Computed values

Calculations on La$_{2}$NiSn$_{3}$ [Pmm2] with BEEF-vdW yield an electronic density of states near the Fermi level (within about 0.2 eV) of 0.533 states/eV per atom.
With HSE, we obtain for gallium vanadate [I$\bar{4}$] (at 2 GPa) (remark: doubtful: two programs disagree under PBEsol) a cell length a of 5.083 Å and a c-axis length of 8.028 Å.